Simulation summary

compound; case; theory; remark; deepest penetration of the helium projectile beneath the uppermost slab atom (negative if it stays above that atom) [Å]; closest-approach distance r_min of the projectile to any tungsten atom [Å]; peak recoil kinetic energy of any single W atom in the slab [eV]
clean W(100); one impact of a neutral 8 eV He atom, incident along the normal, on a line that passes 0.19 Å from W 1.5 Å below the top and 0.21 Å from W 4.7 Å below the top, slab at 0 K; r²SCAN molecular dynamics; one trajectory, not a mean; 0.22; 1.34; 0.38